Q: What does scalar-relativistic r²SCAN give for the manganese–technetium neutral-atom pair in isolation (minimum-energy electronic state among those found)?
A: The energy of the next electron configuration found above the lowest (1.3 Å apart) is 0.48 eV, the energy of the next electron configuration found above the lowest (1.4 Å apart) is 0.59 eV, the energy of the next electron configuration found above the lowest (1.5 Å apart) is 0.65 eV, the energy of the next electron configuration found above the lowest (1.6 Å apart) is 0.62 eV, the energy of the next electron configuration found above the lowest (1.8 Å apart) is 0.02 eV and the energy of the next electron configuration found above the lowest (2 Å apart) is 0.23 eV.

Q: What does scalar-relativistic r²SCAN give for an isolated pair of neutral Sr and Ba atoms (lowest electronic state found)?
A: The energy of the next electron configuration found above the lowest (3.25 Å apart) is 0.29 eV, the energy of the next electron configuration found above the lowest (3.5 Å apart) is 0.03 eV and the energy of the next electron configuration found above the lowest (3.75 Å apart) is 0.28 eV.

Task: estimate the scalar-relativistic r²SCAN result for the beryllium–zinc neutral-atom pair in isolation (minimum-energy electronic state among those found).
Answer: energy of the next electron configuration found above the lowest (0.8 Å apart) 0.62 eV, energy of the next electron configuration found above the lowest (0.9 Å apart) 0.39 eV, energy of the next electron configuration found above the lowest (1 Å apart) 0.19 eV, energy of the next electron configuration found above the lowest (1.1 Å apart) 0.01 eV, energy of the next electron configuration found above the lowest (1.2 Å apart) 0.23 eV and energy of the next electron configuration found above the lowest (1.3 Å apart) 0.45 eV

Q: What does scalar-relativistic r²SCAN give for the palladium–lanthanum neutral-atom pair in isolation (minimum-energy electronic state among those found)?
A: The energy of the next electron configuration found above the lowest (1 Å apart) is 0.09 eV, the energy of the next electron configuration found above the lowest (1.1 Å apart) is 0.42 eV, the energy of the next electron configuration found above the lowest (1.2 Å apart) is 0.52 eV, the energy of the next electron configuration found above the lowest (1.3 Å apart) is 0.49 eV, the energy of the next electron configuration found above the lowest (1.4 Å apart) is 0.40 eV and the energy of the next electron configuration found above the lowest (1.5 Å apart) is 0.28 eV.

Q: What does scalar-relativistic r²SCAN give for the zirconium–lanthanum neutral-atom pair in isolation (minimum-energy electronic state among those found)?
A: The energy of the next electron configuration found above the lowest (1.2 Å apart) is 0.22 eV, the energy of the next electron configuration found above the lowest (1.3 Å apart) is 0.36 eV, the energy of the next electron configuration found above the lowest (1.4 Å apart) is 0.26 eV, the energy of the next electron configuration found above the lowest (1.5 Å apart) is 0.11 eV, the energy of the next electron configuration found above the lowest (1.6 Å apart) is 0.31 eV and the energy of the next electron configuration found above the lowest (1.8 Å apart) is 0.17 eV.

Q: What does scalar-relativistic r²SCAN give for the sodium–ruthenium neutral-atom pair in isolation (minimum-energy electronic state among those found)?
A: The energy of the next electron configuration found above the lowest (2 Å apart) is 0.26 eV, the energy of the next electron configuration found above the lowest (2.2 Å apart) is 0.17 eV and the energy of the next electron configuration found above the lowest (2.4 Å apart) is 0.09 eV.

Task: estimate the scalar-relativistic r²SCAN result for an isolated pair of neutral Sr and W atoms (lowest electronic state found).
Answer: energy of the next electron configuration found above the lowest (0.35 Å apart) 0.46 eV, energy of the next electron configuration found above the lowest (0.9 Å apart) 0.26 eV, energy of the next electron configuration found above the lowest (1 Å apart) 0.83 eV, energy of the next electron configuration found above the lowest (1.1 Å apart) 0.95 eV, energy of the next electron configuration found above the lowest (1.2 Å apart) 0.96 eV and energy of the next electron configuration found above the lowest (1.3 Å apart) 0.13 eV

Task: estimate the scalar-relativistic r²SCAN result for the potassium–selenium neutral-atom pair in isolation (minimum-energy electronic state among those found).
Answer: energy of the next electron configuration found above the lowest (2.4 Å apart) 0.29 eV

Q: What does scalar-relativistic r²SCAN give for the zirconium–bismuth neutral-atom pair in isolation (minimum-energy electronic state among those found)?
A: The energy of the next electron configuration found above the lowest (0.35 Å apart) is 0.09 eV, the energy of the next electron configuration found above the lowest (0.4 Å apart) is 0.08 eV, the energy of the next electron configuration found above the lowest (0.45 Å apart) is 0.73 eV, the energy of the next electron configuration found above the lowest (0.5 Å apart) is 0.59 eV, the energy of the next electron configuration found above the lowest (0.6 Å apart) is 0.06 eV and the energy of the next electron configuration found above the lowest (0.7 Å apart) is 0.82 eV.

Task: estimate the scalar-relativistic r²SCAN result for the sodium–antimony neutral-atom pair in isolation (minimum-energy electronic state among those found).
Answer: energy of the next electron configuration found above the lowest (1.3 Å apart) 0.38 eV, energy of the next electron configuration found above the lowest (1.4 Å apart) 0.28 eV, energy of the next electron configuration found above the lowest (1.5 Å apart) 0.15 eV, energy of the next electron configuration found above the lowest (1.6 Å apart) 0.05 eV, energy of the next electron configuration found above the lowest (1.8 Å apart) 0.55 eV and energy of the next electron configuration found above the lowest (2 Å apart) 0.15 eV

Task: estimate the scalar-relativistic r²SCAN result for an isolated pair of neutral F and Lu atoms (lowest electronic state found).
Answer: energy of the next electron configuration found above the lowest (0.35 Å apart) 0.31 eV, energy of the next electron configuration found above the lowest (0.4 Å apart) 0.51 eV, energy of the next electron configuration found above the lowest (0.45 Å apart) 0.62 eV, energy of the next electron configuration found above the lowest (0.5 Å apart) 0.88 eV, energy of the next electron configuration found above the lowest (0.6 Å apart) 0.83 eV and energy of the next electron configuration found above the lowest (0.7 Å apart) 0.75 eV

Task: estimate the scalar-relativistic r²SCAN result for the iron–nickel neutral-atom pair in isolation (minimum-energy electronic state among those found).
Answer: energy of the next electron configuration found above the lowest (1.4 Å apart) 0.69 eV, energy of the next electron configuration found above the lowest (1.5 Å apart) 0.36 eV, energy of the next electron configuration found above the lowest (1.6 Å apart) 0.21 eV, energy of the next electron configuration found above the lowest (1.8 Å apart) 0.09 eV and energy of the next electron configuration found above the lowest (2 Å apart) 0.02 eV

Q: What does scalar-relativistic r²SCAN give for the strontium–lanthanum neutral-atom pair in isolation (minimum-energy electronic state among those found)?
A: The energy of the next electron configuration found above the lowest (1.2 Å apart) is 0.03 eV, the energy of the next electron configuration found above the lowest (1.3 Å apart) is 0.26 eV, the energy of the next electron configuration found above the lowest (1.4 Å apart) is 0.49 eV, the energy of the next electron configuration found above the lowest (1.5 Å apart) is 0.21 eV, the energy of the next electron configuration found above the lowest (1.6 Å apart) is 0.03 eV and the energy of the next electron configuration found above the lowest (1.8 Å apart) is 0.40 eV.

Task: estimate the scalar-relativistic r²SCAN result for the tin–xenon neutral-atom pair in isolation (minimum-energy electronic state among those found).
Answer: energy of the next electron configuration found above the lowest (1 Å apart) 0.96 eV, energy of the next electron configuration found above the lowest (3 Å apart) 0.98 eV and energy of the next electron configuration found above the lowest (3.25 Å apart) 0.62 eV

Q: What does scalar-relativistic r²SCAN give for an isolated pair of neutral V and Cu atoms (lowest electronic state found)?
A: The energy of the next electron configuration found above the lowest (0.2 Å apart) is 0.45 eV, the energy of the next electron configuration found above the lowest (0.3 Å apart) is 0.62 eV, the energy of the next electron configuration found above the lowest (0.4 Å apart) is 0.18 eV, the energy of the next electron configuration found above the lowest (0.5 Å apart) is 0.08 eV, the energy of the next electron configuration found above the lowest (0.6 Å apart) is 0.91 eV and the energy of the next electron configuration found above the lowest (0.9 Å apart) is 0.84 eV.

Q: What does scalar-relativistic r²SCAN give for the chromium–iron neutral-atom pair in isolation (minimum-energy electronic state among those found)?
A: The energy of the next electron configuration found above the lowest (1 Å apart) is 0.06 eV, the energy of the next electron configuration found above the lowest (1.1 Å apart) is 0.24 eV, the energy of the next electron configuration found above the lowest (1.2 Å apart) is 0.47 eV, the energy of the next electron configuration found above the lowest (1.3 Å apart) is 0.68 eV, the energy of the next electron configuration found above the lowest (1.4 Å apart) is 0.67 eV and the energy of the next electron configuration found above the lowest (1.5 Å apart) is 0.54 eV.

Q: What does scalar-relativistic r²SCAN give for the carbon–strontium neutral-atom pair in isolation (minimum-energy electronic state among those found)?
A: The energy of the next electron configuration found above the lowest (0.4 Å apart) is 0.06 eV, the energy of the next electron configuration found above the lowest (0.45 Å apart) is 0.60 eV, the energy of the next electron configuration found above the lowest (1.6 Å apart) is 0.56 eV, the energy of the next electron configuration found above the lowest (1.8 Å apart) is 0.33 eV and the energy of the next electron configuration found above the lowest (2 Å apart) is 0.16 eV.

Task: estimate the scalar-relativistic r²SCAN result for the manganese–antimony neutral-atom pair in isolation (minimum-energy electronic state among those found).
Answer: energy of the next electron configuration found above the lowest (1 Å apart) 0.75 eV, energy of the next electron configuration found above the lowest (1.1 Å apart) 0.17 eV, energy of the next electron configuration found above the lowest (1.2 Å apart) 0.29 eV, energy of the next electron configuration found above the lowest (1.3 Å apart) 0.01 eV, energy of the next electron configuration found above the lowest (1.4 Å apart) 0.34 eV and energy of the next electron configuration found above the lowest (1.5 Å apart) 0.46 eV

Q: What does scalar-relativistic r²SCAN give for the phosphorus–xenon neutral-atom pair in isolation (minimum-energy electronic state among those found)?
A: The energy of the next electron configuration found above the lowest (0.7 Å apart) is 0.06 eV, the energy of the next electron configuration found above the lowest (0.8 Å apart) is 0.29 eV, the energy of the next electron configuration found above the lowest (0.9 Å apart) is 0.58 eV, the energy of the next electron configuration found above the lowest (1 Å apart) is 0.01 eV, the energy of the next electron configuration found above the lowest (2.4 Å apart) is 0.51 eV and the energy of the next electron configuration found above the lowest (2.6 Å apart) is 0.24 eV.

Task: estimate the scalar-relativistic r²SCAN result for an isolated pair of neutral Ar and V atoms (lowest electronic state found).
Answer: energy of the next electron configuration found above the lowest (2.6 Å apart) 0.19 eV and energy of the next electron configuration found above the lowest (2.8 Å apart) 0.13 eV

Task: estimate the scalar-relativistic r²SCAN result for an isolated pair of neutral Rb and Hg atoms (lowest electronic state found).
Answer: energy of the next electron configuration found above the lowest (0.35 Å apart) 0.81 eV, energy of the next electron configuration found above the lowest (0.4 Å apart) 0.56 eV, energy of the next electron configuration found above the lowest (0.45 Å apart) 0.40 eV, energy of the next electron configuration found above the lowest (0.5 Å apart) 0.16 eV, energy of the next electron configuration found above the lowest (0.6 Å apart) 0.65 eV and energy of the next electron configuration found above the lowest (0.7 Å apart) 0.57 eV

Task: estimate the scalar-relativistic r²SCAN result for an isolated pair of neutral Be and Re atoms (lowest electronic state found).
Answer: energy of the next electron configuration found above the lowest (1.1 Å apart) 0.77 eV, energy of the next electron configuration found above the lowest (1.6 Å apart) 0.93 eV, energy of the next electron configuration found above the lowest (1.8 Å apart) 0.40 eV and energy of the next electron configuration found above the lowest (2 Å apart) 0.16 eV

Q: What does scalar-relativistic r²SCAN give for an isolated pair of neutral Ni and Sb atoms (lowest electronic state found)?
A: The energy of the next electron configuration found above the lowest (1.5 Å apart) is 0.06 eV, the energy of the next electron configuration found above the lowest (1.6 Å apart) is 0.33 eV, the energy of the next electron configuration found above the lowest (1.8 Å apart) is 0.40 eV, the energy of the next electron configuration found above the lowest (2 Å apart) is 0.01 eV and the energy of the next electron configuration found above the lowest (2.2 Å apart) is 0.18 eV.

Task: estimate the scalar-relativistic r²SCAN result for the chlorine–selenium neutral-atom pair in isolation (minimum-energy electronic state among those found).
Answer: energy of the next electron configuration found above the lowest (0.2 Å apart) 0.11 eV, energy of the next electron configuration found above the lowest (0.3 Å apart) 0.21 eV, energy of the next electron configuration found above the lowest (0.35 Å apart) 0.13 eV, energy of the next electron configuration found above the lowest (0.45 Å apart) 0.45 eV, energy of the next electron configuration found above the lowest (0.5 Å apart) 0.86 eV and energy of the next electron configuration found above the lowest (0.6 Å apart) 0.78 eV